DFT results

| formula | space group | method | remark | volume [Å³/atom] |
|---|---|---|---|---|
| Ta₃Ru | Fm3̄m, no. 225 | LAK | - | 17.4 |
| CoPdAgIn | Pmmm, no. 47 | CHGNet 0.3.0 (machine-learned potential) | doubtful: it relaxed to a cell whose proportions differ from the given one's by over 8% | 16.2 |